[r²SCAN] K3Ir2O6 (potassium iridium oxide) (R-3, no. 148), Rb-for-K substitution, 1 in 12: unit cell dimension a = 10.86 Å, cell length c = 10.60 Å, average distance from the dopant site to its 6 nearest neighbors = 2.799 Å, volumetric strain based on volume per atom = 0.851 %